Simulation summary

Q: What does r2SCAN meta-GGA give for an ordered alloy formed by replacing 1 out of every 6 Al atoms with Y in AlN (aluminum nitride) (P63mc, no. 186) (wurtzite, charge-neutral Al5YN6 supercell, space group P31m, uniaxial tension along [0001], other stress components relaxed)?
A: The energy relative to the unstrained structure at 14.3% tensile strain is 189.6 meV per atom, the energy relative to the unstrained structure at 15% tensile strain is 204.4 meV per atom, the energy relative to the unstrained structure at 15.6% tensile strain is 218.1 meV per atom and the energy relative to the unstrained structure at 16.2% tensile strain is 231.3 meV per atom.

Q: What does r2SCAN meta-GGA give for GaAs (F-43m) (in tension along [111], other stresses relaxed)?
A: The energy relative to the unstrained structure at 1% tensile strain is 1.0 meV per atom, the energy relative to the unstrained structure at 2.5% tensile strain is 6.1 meV per atom, the energy relative to the unstrained structure at 5% tensile strain is 23.6 meV per atom, the energy relative to the unstrained structure at 7.5% tensile strain is 50.9 meV per atom, the energy relative to the unstrained structure at 10% tensile strain is 86.4 meV per atom and the energy relative to the unstrained structure at 12.5% tensile strain is 127.9 meV per atom.